Simulation summary

At the PBEsol ΔSCF on r2SCAN+rVV10 geometries level, an F atom (in C2F3O2; bonded to C; one of 3 alike) of the adsorbed product of the step OH* + CF3COOH → O2CCF3* + H2O on OH-terminated m-HfO2(-111) (terminal OH: 2.3 nm⁻², bridging OH: 2.3 nm⁻²) (coverage 0.76 per nm²) (remark: not checked against measurements; the product may have lower forms) shows a F 1s CLS vs. C-bonded F in gas-phase CF3COOH of -1.16 eV.